derived from the RPA on formation and cohesion (on PBEsol's orbitals) predicts that 9R-barium metasilicate has a formation energy per oxygen atom in the random phase approximation of -4.99 eV.
derived from the RPA on formation and cohesion (on PBEsol's orbitals) gives V2SrBa2O8 (space group R3m, #160) a formation energy per oxygen atom in the random phase approximation of -4.88 eV.
derived from the RPA on formation and cohesion (on PBEsol's orbitals) gives orthorhombic perovskite lanthanum scandate a formation energy per oxygen atom in the random phase approximation of -6.27 eV.
derived from the RPA on formation and cohesion (on PBEsol's orbitals) predicts that gamma-yttrium disilicate (space group P21/c, #14) has a formation energy per oxygen atom in the random phase approximation of -5.48 eV.
derived from the RPA on formation and cohesion (on PBEsol's orbitals) gives Zr2Ba3O7 (space group I4/mmm, #139) a formation energy per oxygen atom in the random phase approximation of -5.89 eV.